Calculated properties

compound & space group & case & method & remark & result \\
\hline
β-gallia & - & V$_\text{Ga}$–S$_\text{O}$, CN(Ga site) = 4 O at 1.84 Å on average, CN(O site) = 3 Ga at 1.91 Å on average, total moment 1 μ_B in the -2 charge state and 0 μ_B in the -3 charge state & r2SCAN meta-GGA & one charge is never the lowest (negative U); such barriers missed their lab check, and real ones can be far lower & E$_b$,n (classical, CC diagram, q = -2 before capture) 0.00 eV; electron capture barrier from Marcus theory (initial charge state -2) 0.00 eV \\
germanium & - & V$_\text{Ge}$–Ga$_\text{Ge}$, expt. lattice, Q = -3 & r2SCAN meta-GGA & such values missed their lab check; one k-point can split like atoms by about 0.3 eV & initial-state ΔE$_B$(Ge 2p) w.r.t. perfect crystal (avg. of 2 atoms at r = 4.9 Å from defect center, higher-valued of 2 site types at this r) -0.59 eV; initial-state Ge 2p core-level binding-energy shift relative to the perfect crystal, averaged over 3 atoms 5.0 Å from the defect center -0.35 eV \\
amorphous phase of In-Ga-Zn-O with 1:2:1 cation stoichiometry & - & Zn atom (bonded to 4 O at 1.89 to 2.11 Å), quenched, defect-free, sample ID 7 & r2SCAN with semicore states & such values missed their lab check; a learned potential made the glass; the sign means little, as η is near 1 & zinc-67 quadrupolar coupling C_Q 24.3 MHz \\
theta-aluminium oxide & C2/m & Zr$_\text{i}$, at the energy minimum of the migration path & r2SCAN meta-GGA & a rival form or path lies close; not checked against measurements & relaxation volume at charge +2, Fermi level at the top of the valence band 25.0 Å3; relaxation volume in charge state +2 with the Fermi level at the conduction band minimum 39.4 Å3 \\